Ni5Ba6O15 in R32, rhombohedral, temperature: 300, mass of: Ba, mass: 87.6 by Boltzmann equation in r2SCAN+U, with Ba's mass set to 87.6 (remark: without scattering by spins) → mean lattice thermal conductivity at 300 K by the Boltzmann equation in r2SCAN+U, with one element's mass changed 2.38 W/(m K), lattice thermal conductivity in its best direction at 300 K by the Boltzmann equation in r2SCAN+U, with one element's mass changed 2.96 W/(m K), lattice thermal conductivity in its worst direction at 300 K by the Boltzmann equation in r2SCAN+U, with one element's mass changed 2.09 W/(m K), ratio of the best direction's lattice thermal conductivity to the worst's at 300 K by the Boltzmann equation in r2SCAN+U, with one element's mass changed 1.41, mean lattice thermal conductivity with one isotope of each element at 300 K by the Boltzmann equation in r2SCAN+U, with one element's mass changed 2.39 W/(m K), lattice thermal conductivity along a at 300 K by the Boltzmann equation in r2SCAN+U, with one element's mass changed 2.09 W/(m K)